{"compound": "amorphous In-Zn oxide (In:Zn = 1:5)", "system": "Zn atom (bonded to 4 O; 3.08 Å from the defect) at an O vacancy holding one H (charge -1; as H on metal; the missing O was bonded to 1 In and 3 Zn; nearest metals Zn at 1.6 Å, Zn at 1.9 Å, In at 2.1 Å, Zn at 2.5 Å and Zn at 3.1 Å)", "method": "HSE06 on r2SCAN geometries", "remark": "such values missed their lab check; a learned potential made the glass; it may ionize in a larger cell; metals trap two of the electrons, and in HSE06 such forms are almost never as stable as charge +1", "quadrupole coupling C_Q of ⁶⁷Zn [MHz]": 19.8}
{"compound": "CaF2", "space_group": "Fm-3m", "system": "O on F's site, net spin 0 μB at charge +1 and 1 μB at charge 0", "method": "DFT-HSE06", "transition level above valence band (+1/0) [eV]": 2.19, "transition level below conduction band (+1/0) [eV]": 7.26}
{"compound": "indium gallium oxide (amorphous, 1 In per 1 Ga)", "system": "O atom (bonded to 2 In and 2 Ga; to 2 In and 1 Ga without the defect; 3.30 Å from the defect) at an O vacancy (charge 0; the missing O was bonded to 1 In and 2 Ga; nearest metals Ga at 1.4 Å, In at 1.9 Å, Ga at 2.2 Å, In at 3.6 Å and Ga at 3.7 Å)", "method": "DFT-r2SCAN", "remark": "such values missed their lab check; a learned potential made the glass", "quadrupole coupling C_Q of ¹⁷O [MHz]": 4.56, "field-gradient asymmetry η": 0.54}
{"compound": "PtAl2", "space_group": "Fm-3m", "system": "vacancy-mediated Sb diffusion, on Al's site, paired with a vacancy of Al, rich limits set by the pure elements or spontaneous vacancies, ignoring other compounds", "method": "DFT-r2SCAN", "remark": "this method missed its lab check; diffusion in real samples may be far faster", "activation energy of diffusion with equilibrium vacancies (Pt-rich) [eV]": 2.08, "activation energy of diffusion with equilibrium vacancies (Al-rich) [eV]": 3.53}
{"compound": "tetragonal rutile SnO2", "system": "Zn atom occupying a Sn lattice site (Zn_Sn), charge -1, spin 1/2, about Cs symmetry, nucleus: Sn with 6 O at 2.06 to 2.07 Å, 4.8 Å from the atom with the most spin, mean of 2 alike", "method": "DD-PBE0 on HSE06 geometries", "remark": "the isotropic part lacks core polarization", "isotropic ¹¹⁹Sn hyperfine coupling a [MHz]": 12.3, "axial ¹¹⁹Sn hyperfine coupling b (A∥ = a + 2b) [MHz]": -0.78}
{"compound": "amorphous Ga2O3", "system": "Ga atom (bonded to 5 O; 3.79 Å from the defect) at interstitial H (charge -1; as H on metal; nearest metals Ga at 1.6 Å, Ga at 2.8 Å, Ga at 2.9 Å, Ga at 3.0 Å and Ga at 3.2 Å)", "method": "HSE06 on r2SCAN geometries", "remark": "such values missed their lab check; a learned potential made the glass; usually not the lowest form at this charge", "quadrupole coupling C_Q of ⁷¹Ga [MHz]": -13.6}
{"compound": "monoclinic ZrO2", "system": "N–C defect pair (N_O–C_O), charge 0, spin 1/2, on the O site with 4 Zr at a mean 2.21 Å and the O site with 3 Zr at a mean 2.09 Å, about C1 symmetry, nucleus: Zr with 5 O at 2.05 to 2.20 Å, 1 N at 2.11 Å and 1 C at 2.17 Å, 2.11 Å from the atom with the most spin", "method": "DFT-HSE06", "remark": "this charge is never the stable one; the isotropic part is numerically unsure by about 3 MHz; the isotropic part lacks core polarization", "isotropic ⁹¹Zr hyperfine coupling a [MHz]": 9.03}
{"compound": "Pt at the coincidence interface of Mo(110) with Ti-terminated TiN(111)", "system": "one solute atom per 0.98 nm², matched at 14:13 surface cells, rotated by 0.8°, TiN strained by 0.2% and -2.7%", "method": "DFT-PBEsol", "remark": "the same calculation in r2SCAN missed its lab check; an idealized interface, with no sites tried inside the TiN", "Rice-Wang change in the work of separation per solute atom (negative if embrittling) (solute on the TiN fracture surface) [eV]": -0.23}
{"compound": "amorphous Ta2O5 with 4.7 OH per nm²", "system": "C atom (in C2H5Al; bonded to 2 H, C and Al) of the adsorbed product of the step O-H* + O-AlEt2* → (O)2AlEt* + C2H6 (earlier: AlEt3 monomer binds at O-H and loses Et as C2H6), coverage 0.79 per nm²", "method": "PBEsol ΔSCF on r2SCAN+rVV10 geometries", "remark": "its lab check passed, but had no case like this; one small patch, and a learned potential made the glass; the surface is metastable, as it has a lower form; the product may have lower forms", "core-level C 1s binding energy (from the vacuum level of the adsorbate-free surface, calibrated to one measured line) [eV]": 288.28}
{"compound": "monoclinic HfO2", "system": "vacancy–vacancy defect pair (Va_O–Va_O), on the O site with 4 Hf neighbours at a mean 2.20 Å and the O site with 4 Hf neighbours at a mean 2.20 Å, net spin 0 μB at charge -2 and 1 μB at charge -3", "method": "HSE06 + one-dimensional multiphonon theory", "remark": "the spin is unsure; such values missed their lab check badly, and real capture can be far faster", "direct multiphonon capture cross-section at 300 K (electron capture at charge -2) [cm²]": 3.1e-19, "direct multiphonon capture cross-section at 150 K (electron capture at charge -2) [cm²]": 8.5e-21, "direct multiphonon capture cross-section at 450 K (electron capture at charge -2) [cm²]": 2e-18, "direct multiphonon capture coefficient at 300 K (electron capture at charge -2) [cm³/s]": 2.9e-12, "activation energy of the capture cross-section near 300 K (electron capture at charge -2) [eV]": 0.13}
{"compound": "cubic Y2O3", "space_group": "Ia-3", "system": "vacancy–Si defect pair (Va_Y–Si_Y), charge -1, spin 1/2, on the Y site with 6 O at a mean 2.28 Å and the Y site with 6 O at a mean 2.28 Å, about C1 symmetry, nucleus: Si with 4 O at 1.65 to 1.69 Å, part of the defect, 3.04 Å from the atom with the most spin", "method": "DFT-HSE06", "remark": "this charge is never the stable one; the isotropic part lacks core polarization", "principal ²⁹Si hyperfine value (smallest in size) [MHz]": 1.57, "principal ²⁹Si hyperfine value (middle in size) [MHz]": 2.87, "principal ²⁹Si hyperfine value (largest in size) [MHz]": 2.98}
{"compound": "non-crystalline sp² BN", "system": "reaction B-N + H2S → B-SH + H-N of one molecule with one B-N bond, at one 1.51 Å bond picked as typical, with the attacked B bonded to 3 N, and the leaving N to 3 B at angles of 102° and 125° to the bond", "method": "rev-vdW-DF2 on r2SCAN+rVV10 geometries", "remark": "the same calculation in r2SCAN+rVV10 missed its lab check on reaction energies; the glass is a bond-switching model; other bonds change too", "reaction energy (from the free gas and the empty glass, negative if favourable) [eV]": 0.92}